Calculated properties

compound; symmetry; theory; density [g/cm³]; energy above competing phases [meV/atom]; cohesive energy [eV/atom]
monoclinic SbAsSe₃; P2₁/c; r²SCAN+rVV10; 5.21; 17; 2.99